DFT results

1. anti-Ruddlesden-Popper Ca4Sb2O: r²SCAN computed E_gap 1.27 eV
2. ordered Sn0.25Si0.75 (P3m1, #156), (11-20) slab, 10.1 Å film, hydrogen-capped: r²SCAN computed E_gap 1.35 eV